Calculated properties

NbCr6Ge6 (space group P6/mmm) | TM (remark: doubtful: it includes the strain energy of another functional's geometry) | energy of formation -0.21 eV/atom
AlInGa3P5 (space group Cm) | r²SCAN | energy of formation -0.52 eV/atom
Y2RhSi2 (space group C2/m) | PBEsol | energy of formation -1.03 eV/atom
BeCd2Te3 (space group Cmc21) | PBEsol | energy of formation -0.36 eV/atom
TaW2SnS8 (space group Cm), nanosheet, thickness 1 layer | LDA (remark: doubtful: it includes the strain energy of another functional's geometry) | energy of formation -0.78 eV/atom
Y3C2 (space group R-3m) | PBEsol | energy of formation -0.32 eV/atom
Ge8Sn4SeSTe10 (space group Cm) | HSE06 (remark: doubtful: it includes the strain energy of another functional's geometry) | energy of formation -0.12 eV/atom
Ag2HgGeTeS3 (space group P1) | PET-OMAD-S (machine-learned potential) | energy of formation -0.18 eV/atom